Computed values

| crystal | symmetry | system | functional | remark | result |
|---|---|---|---|---|---|
| HgIn2S4 (mercury indium sulfide) | I41/amd, no. 141 | neutral V_In, 28-atom host supercell | PBEsol+SOC | doubtful: the moment doesn't fit the electron count, so bands are partly filled on this k-mesh | total magnetic moment per cell 1.758 Bohr magnetons; maximum local spin moment 0.196 Bohr magnetons; maximum absolute local orbital moment 0.006 Bohr magnetons |
| (11-20) Ca2Au2PSb surface | P3m1, no. 156 | 6.7 Å slab | rev-vdW-DF2 | - | CBM depth below vacuum 3.60 eV |
| InScO3 (indium scandium oxide) | R3m, no. 160 | (11-20) surface, 5.1 Å slab | r²SCAN | - | average nearest-neighbor distance ⟨dNN⟩ 2.000 Å; distance between the top and bottom atomic planes of the slab 4.512 Å; shortest interatomic distance 1.897 Å |
| Fe6GaSi | P4/mmm | - | GGA-PBEsol | - | magnetic moment per atom 1.35 μB/atom |